DFT results

barium indium tin arsenide (Ba2InSnAs) (No. 11) was studied in SCAN (remark: doubtful: it includes the strain energy of another functional's geometry), where its E_f equals -0.90 eV per atom.
Sc2SiSe (No. 63) was studied in mBEEF (remark: doubtful: it includes the strain energy of another functional's geometry), where its E_f equals -1.26 eV per atom.
La5Au (P4/mmm) was studied in r2SCAN meta-GGA, where its E_f equals -0.28 eV per atom.
Within HSE06 hybrid DFT, Nb2Zr2B3 (C2/m) is found to have an E_f of -0.59 eV per atom.